Computed values

C14H14Cl2Zr [C2/c, No. 15]
functional: r2SCAN+rVV10 shifted to the HSE06 gap
refractive index at long wavelengths: 1.88
electronic permittivity: 3.54
refractive index at 589 nm: 1.95
birefringence at long wavelengths: 0.151
birefringence at 589 nm: 0.195
Abbe number: 16

PdIrHf4 [P4/mcc, No. 124]
functional: r2SCAN meta-GGA
permittivity at 633 nm (ε1): -4.6
permittivity at 633 nm (ε2): 19

Cu2Li2KAs2 [R-3m, No. 166]
functional: r2SCAN meta-GGA
volume: 19 Å³ per atom

VK5O4F2 [Amm2, No. 38]
functional: r2SCAN + SOC
valence spin splitting: 0.00 meV
conduction spin splitting: 0.00 meV

Ag2CaSrSb2 [P-3m1, No. 164]
functional: r2SCAN+rVV10
quadrupole coupling size (Ca): 0.218 MHz
highest NQR line (Ca): 0.047 MHz
field gradient Vzz (Ag): 14.4 ×10²¹ V/m²
field gradient's asymmetry (Ag): 0.00
field gradient Vzz (Sb): -12.2 ×10²¹ V/m²
field gradient's asymmetry (Sb): 0.00

VMnCa2O7 [Cm, No. 8]
functional: r2SCAN+U
nearest neighbours (Mn–O): 1.66 Å
nearest neighbours (V–O): 1.69 Å
nearest neighbours (Ca–O): 2.33 Å

SnAs2 [Pa-3]
functional: r2SCAN+rVV10
remark: metallic, and in good metals electrons carry most of the heat
bulk over shear modulus: 2.54
longitudinal sound speed: 4.01 km/s
transverse sound speed: 2.03 km/s
mean sound speed: 2.28 km/s
Debye temperature: 236 K
minimum lattice thermal conductivity: 0.54 W/(m K)

Ni4HfB4 [P4_2/nmc, No. 137]
functional: r2SCAN meta-GGA
mean Bader basin volume (Hf): 12.2 Å³
mean Bader basin volume (Ni): 10.0 Å³
mean Bader basin volume (B): 7.9 Å³

SrAg3In9 [C2/m]
functional: r2SCAN meta-GGA
field gradient Vzz (Sr): 0.84 ×10²¹ V/m²
field gradient's asymmetry (Sr): 0.79
quadrupole coupling size (Sr): 6.19 MHz
highest NQR line (Sr): 0.978 MHz

Zn20Fe2Zr [Fd-3m, No. 227]
functional: r2SCAN meta-GGA
elastic constant (C11): 160 GPa
elastic constant (C12): 75.3 GPa
elastic constant (C44): 61.7 GPa

Sc4Mg3In [I4/mmm]
functional: r2SCAN meta-GGA
formation energy: -0.2 eV per atom

LaPd2Al2 [P4/nmm]
functional: r2SCAN meta-GGA
mean Bader basin volume (La): 22.1 Å³
mean Bader basin volume (Pd): 28.1 Å³
mean Bader basin volume (Al): 10.1 Å³

NaLi2YAs2 [P-3m1]
functional: r2SCAN meta-GGA
nearest neighbours (Li–As): 2.56 Å
nearest neighbours (Na–Li): 2.78 Å
nearest neighbours (Y–As): 3.01 Å

AlZn2PdIr2Zr3 [Amm2, No. 38]
functional: r2SCAN meta-GGA
shear modulus: 45.1 GPa
Young's modulus: 123 GPa
Poisson ratio: 0.37
density: 9.92 g/cm³
hydrostatic bulk modulus: 156 GPa
universal anisotropy index: 3.4

ULuCsS5 [Cmcm, No. 63]
functional: r2SCAN+rVV10
quadrupole coupling size (Lu): 762 MHz
highest NQR line (Lu): 156 MHz

Sn2In4Sr3 [C2/m, No. 12]
functional: r2SCAN meta-GGA
shear modulus: 21.7 GPa
Young's modulus: 54.1 GPa
Poisson ratio: 0.25
density: 5.69 g/cm³
hydrostatic bulk modulus: 32.4 GPa
universal anisotropy index: 1.5